Calculated properties

## Na₂TaNbO₆ in C2, #5
GGA-PBEsol results
remark: doubtful
CBM effective mass: 2.15 m0

## MgCd₂HgTe₄ in Cm, #8, uniaxial [001] strain of +2.4%
PBE+D3(BJ) results
CBM effective mass: 0.07 m0